r²SCAN run on MgZrFeGe2 (space group C2/m) finished: volume per atom = 16.6 Å³/atom